Simulation summary

HSE06 + spin-orbit coupling run on interface of Ge with GaAs0.0625P0.625Sb0.3125, pseudomorphic on MgS(110) finished: ΔE_v (first layer relative to the second layer) = 0.447 eV, theoretical band gap of the first layer = 0.713 eV, theoretical band gap of the second layer = 1.505 eV